Simulation summary

Within EAM (force field), TiTa (#65) (-2.4% uniaxial strain along [100]) is found to have a lowest optical phonon at the zone centre (negative if imaginary) of 71.43 cm⁻¹.

Pb<sub>2</sub>HfTaO<sub>6</sub> (#123) was studied in MACE-MPA-0 (machine-learned potential), where its lowest optical phonon at the zone centre (negative if imaginary) equals -64.30 cm⁻¹.

Within PBE, L12 ScGa<sub>3</sub> is found to have a lowest optical phonon at the zone centre (negative if imaginary) of 128.6 cm⁻¹.

Within RPBE, ordered Mg<sub>0.5</sub>Zn<sub>0.5</sub>Cl<sub>2</sub> (#65) is found to have a lowest optical phonon at the zone centre (negative if imaginary) of -30.73 cm⁻¹.

hexagonal BaZrSe<sub>3</sub> (#194) (at 2 GPa) was studied in MACE-MPA-0 (machine-learned potential), where its lowest optical phonon at the zone centre (negative if imaginary) equals -38.55 cm⁻¹.

ordered Zr<sub>0.5</sub>Ti<sub>0.5</sub>Mo<sub>0.5</sub>W<sub>0.5</sub>O<sub>4</sub> (#6) was studied in PET-OMat-S (machine-learned potential) (remark: doubtful: it relaxed to a cell whose proportions differ from the given one's by over 8%), where its lowest optical phonon at the zone centre (negative if imaginary) equals -80.30 cm⁻¹.

Within MACE-MPA-0 (machine-learned potential), Na<sub>2</sub>TeO (#157) is found to have a lowest optical phonon at the zone centre (negative if imaginary) of 34.12 cm⁻¹.

CuGaSn (#107) was studied in PET-OMat-S (machine-learned potential), where its lowest optical phonon at the zone centre (negative if imaginary) equals 27.47 cm⁻¹.

Within MACE-MPA-0 (machine-learned potential), GeZr<sub>2</sub>O<sub>6</sub> (#71) is found to have a lowest optical phonon at the zone centre (negative if imaginary) of -203.0 cm⁻¹.

Within PET-OMat-S (machine-learned potential), CoCu<sub>3</sub> (#139) is found to have a lowest optical phonon at the zone centre (negative if imaginary) of 176.9 cm⁻¹.

Within MACE-MPA-0 (machine-learned potential), cubic ScHg2SbO6 (Fm-3m, No. 225) is found to have a lowest optical phonon at the zone centre (negative if imaginary) of -255.0 cm⁻¹.

Within MACE-MPA-0 (machine-learned potential), Fe<sub>2</sub>CoPd (#47) is found to have a lowest optical phonon at the zone centre (negative if imaginary) of 65.01 cm⁻¹.

Within MACE-MPA-0 (machine-learned potential), CsAuC2N2 (R-3) is found to have a lowest optical phonon at the zone centre (negative if imaginary) of 19.58 cm⁻¹.

Within PET-OMat-S (machine-learned potential), GaAl<sub>5</sub>P<sub>3</sub>As<sub>3</sub> (#156) is found to have a lowest optical phonon at the zone centre (negative if imaginary) of 48.25 cm⁻¹.

Within PET-MAD-S 1.6 (machine-learned potential), CuAgCl<sub>2</sub> (#123) (on the lattice of NaAgCl2) is found to have a lowest optical phonon at the zone centre (negative if imaginary) of -131.2 cm⁻¹.

Within PET-OMat-S (machine-learned potential), TaWAs<sub>2</sub> (#25) (-1.2% biaxial strain in the (100) plane) is found to have a lowest optical phonon at the zone centre (negative if imaginary) of 75.99 cm⁻¹.

A sheet of TaS2 was studied in PBE, where its lowest optical phonon at the zone centre (negative if imaginary) equals 213.9 cm⁻¹.

Within PBE, Ga<sub>2</sub>AlPAs<sub>2</sub> (#156) is found to have a lowest optical phonon at the zone centre (negative if imaginary) of 56.82 cm⁻¹.

Rb2PbCl6 (Fm-3m) was studied in PBEsol, where its lowest optical phonon at the zone centre (negative if imaginary) equals -25.21 cm⁻¹.

Within SevenNet-l3i5 (machine-learned potential), CuAlTe<sub>2</sub> (#122) is found to have a lowest optical phonon at the zone centre (negative if imaginary) of 57.35 cm⁻¹.

ordered In<sub>0.2</sub>Sc<sub>0.8</sub>N (#87) was studied in PBEsol, where its lowest optical phonon at the zone centre (negative if imaginary) equals 166.0 cm⁻¹, its mean electronic relative permittivity equals 10.04 and its long-wavelength refractive index (mean over directions) equals 3.168.

Within PBE+D3(BJ), ordered Hf<sub>0.5</sub>Ti<sub>0.5</sub>NCl (#25) is found to have a lowest optical phonon at the zone centre (negative if imaginary) of 86.47 cm⁻¹.

TiSiC<sub>2</sub> (#186) (+3% uniaxial strain along [0001], other dimensions held) was studied in PBE, where its lowest optical phonon at the zone centre (negative if imaginary) equals 78.44 cm⁻¹.

Within LDA, CsCl-type IrAl (-1% uniaxial strain along [111]) is found to have a lowest optical phonon at the zone centre (negative if imaginary) of 292.0 cm⁻¹.